| compound | space group | system | theory | remark | result |
|---|---|---|---|---|---|
| beta-gallium oxide | - | Li-N pair (Li_{Ga}–N_{O}), charge +3, on the O site with 3 Ga at 1.84 to 1.94 Å and the Ga site with 4 O at 1.84 to 1.87 Å, atom: N with 2 O at 1.24 to 1.27 Å, 1 Ga at 2.20 Å and 1 Li at 2.36 Å, part of the defect | r²SCAN | - | ground-state Bader charge of N 0.49 e |
| pristine Al(111) | - | N atom (in N2, which has no bond to the surface; bonded to N; one of 2 alike) of reacted N2O (split into N2 (with no bond to the surface) and O (on Al)), at a coverage of 0.91/nm² | r2SCAN on r2SCAN+rVV10 geometries | other products may be lower | ground-state Bader charge of N 0.00 e |
| Ir(111)-(2×2) with 0.25 ML of O in fcc sites | - | N atom (bonded to H, and to 3 Ir of the surface) of intact adsorbed NH, at a coverage of 0.98/nm² | r2SCAN on r2SCAN+rVV10 geometries | - | ground-state Bader charge of N -0.97 e; QTAIM charge of N in the presence of the core hole, including the hole's charge -1.08 e; number of electrons gained by the adsorbate on core-hole formation from Bader analysis, which overestimates the charge transfer 0.93 |
| TaN(001)/m-HfO2(001)/TaN(001) MIM structure | - | N atom (bonded to 5 Ta at 2.07 to 2.70 Å; 3.2 Å from the defect's centre; in the electrode's outer plane) at C on O's site (2.2 Å into the monoclinic HfO2(001) from the electrode's outer plane) in a stack | r²SCAN | one small model of the interface; the stack has a lower, rebuilt form | ground-state Bader charge of N -1.66 e |
| wurtzite AlN | P63mc | Ga on Al's site next to Y on Al's site, charge 0 | r²SCAN | - | Bader charge of one N atom 1.3 Å from the defect center -2.10 e; Bader charge of one N atom 2.2 Å from the defect center -2.29 e; mean Bader charge on 2 N atoms at 2.5 Å from the defect centre -2.21 e; mean Bader charge on 2 N atoms at 3.3 Å from the defect centre -2.29 e; Bader charge of one N atom 3.4 Å from the defect center -2.22 e; mean Bader charge on 2 Al atoms at 3.9 Å from the defect centre 2.42 e |
| bare TiN(100) surface | - | surface N atom (bonded to 5 Ti, and to Ti of the adsorbate; 0.1 Å above the adsorbate-free surface's top heavy atom) beside the adsorbed product of the step TiCl4 → TiCl3* + Cl*, at a coverage of 0.86/nm² | r2SCAN on r2SCAN+rVV10 geometries | not fully relaxed in its magnetic state; the product may have lower forms | ground-state Bader charge of N -1.84 e; QTAIM charge of N in the presence of the core hole, including the hole's charge -1.54 e |
| clean β-Si3N4(0001) surface | - | surface N atom (bonded to H and 2 Si; 0.4 Å below the adsorbate-free surface's top heavy atom; one of 3 alike) beside reacted SiMe4 (split into C4H9Si (on Si) and 3 × H (on N)), at a coverage of 0.67/nm² | r2SCAN on r2SCAN+rVV10 geometries | the surface is metastable, as it has a lower form; other products may be lower | ground-state Bader charge of N -1.97 e; QTAIM charge of N in the presence of the core hole, including the hole's charge -1.55 e |
| amorphous SiO2 surface at a coverage of 4.1 F atoms per nm² | - | N atom (bonded to 2 C and Hf; one of 3 alike) of intact adsorbed Hf(NEt2)4, at a coverage of 0.69/nm² | r2SCAN on r2SCAN+rVV10 geometries | one small patch, and a learned potential made the glass; the surface is metastable, as it has a lower form | ground-state Bader charge of N -1.26 e; QTAIM charge of N in the presence of the core hole, including the hole's charge -1.19 e; number of electrons gained by the adsorbate on core-hole formation from Bader analysis, which overestimates the charge transfer 0.07; initial-state ΔBE(N 1s) range across like atoms (max − min) 0.29 eV |
| (-111)-oriented monoclinic HfO2 with a hydroxylated surface holding 2.3 terminal OH, 2.3 bridged OH and 2.3 H2O per square nanometre | - | N atom (in C8H25N4Sn; bonded to H, 2 C and Sn) of reacted Sn(NMe2)4 (turned into C8H25N4Sn (with H from the slab, on Hf and O)), at a coverage of 0.76/nm² | r2SCAN on r2SCAN+rVV10 geometries | other products may be lower | ground-state Bader charge of N -1.19 e; QTAIM charge of N in the presence of the core hole, including the hole's charge -1.21 e; number of electrons gained by the adsorbate on core-hole formation from Bader analysis, which overestimates the charge transfer 0.12 |
| gallium nitride | - | Ca-vacancy pair (Ca_{Ga}–Va_{N}), charge +2, atom: N with 3 Ga at 1.90 Å and 1 Ca at 2.22 Å, 2.2 Å from the defect | r²SCAN | the vacancy's electrons may be shared out unevenly | ground-state Bader charge of N -1.65 e; Δq_Bader(N) relative to the pristine bulk -0.04 e |
| bare cubic TaN(100), distorted | - | N atom (bonded to 2 C and Ta; one of 3 alike) of intact adsorbed Ta(NMe2)5, coverage 0.65 per nm² | r2SCAN on r2SCAN+rVV10 geometries | the thin slab distorts; the surface is metastable, as it has a lower form; partly dissociated, with a bond stretched by over 18%; the hole is probably overscreened in this small cell; a charge-transfer final state, so the main line may lie higher | QTAIM charge of N in the presence of the core hole, including the hole's charge -1.18 e; number of electrons gained by the adsorbate on core-hole formation from Bader analysis, which overestimates the charge transfer 0.75 |